According to r2SCAN, initial state alone, Be31InPTe31 (P1) (element: Te) has a mean initial-state estimate of the Te 3d5/2 binding energy of 571.28 eV and a range of the initial-state estimates of Te 3d5/2 over the sites of 0.50 eV.